According to r²SCAN, Zn2ScSbS5O (space group P1, triclinic) has an average volume per atom of 19 Å³/atom.
According to PET-MAD-S 1.6 (machine-learned potential), AlHg2AgSe2S2 (space group Cm, monoclinic) has a Voigt–Reuss–Hill shear modulus of 11.72 GPa, a Young's modulus (Voigt–Reuss–Hill average) of 32.10 GPa, a Poisson's ratio (Voigt–Reuss–Hill average) of 0.370, a longitudinal wave velocity of the polycrystalline aggregate of 3.026 km/s, a transverse sound velocity v_t of the polycrystalline aggregate of 1.376 km/s and a Debye temperature from elastic constants of 157.1 K.
According to BLYP, Au2Nb (space group I4/mmm, tetragonal) (remark: without LO-TO splitting) has a top zone-centre optical mode of 155 cm-1.
According to r2SCAN+rVV10, WHfSe2Te2 (space group P3m1, trigonal) has a DOS within ~0.2 eV of E_F of 0.246 states/eV per atom.
According to HSE, Cd3Hg2SeTe4 (space group R3m) (-0.8% biaxial strain in the (10-10) plane) has a calculated bandgap energy of 0.6 eV.
At the GGA-PBEsol level, ordered Al0.25Sc0.25In0.5N (space group Cm, monoclinic) shows a static k value of 44.
At the HISS level, CuAg2Mo2 (space group I4mm, tetragonal) shows an average volume per atom of 15 Å³/atom.
According to HSE, GaIn5Sb6 (space group P3m1, trigonal) has a calculated bandgap energy of 0.0 eV.
At the SCAN+rVV10 level, SrLi4As2 (space group R-3m, rhombohedral) (lattice fixed to that of Li4SrP2) shows a calculated minimum direct energy gap of 1.973 eV.
At the r²SCAN level, Al3Cd3Sb3S2O (space group Cm, monoclinic) shows an average volume per atom of 26 Å³/atom.
At the PBEsol+D3(BJ) level, Rb2SCl6 (space group Fm-3m, cubic) (uniaxially strained by +0.5% along [111]) shows a static k value of 8.
At the HSE level, ScLu3S8 (space group P1, triclinic) (remark: doubtful: it includes the strain energy of another functional's geometry) shows a formation energy per atom of -1.8 eV/atom.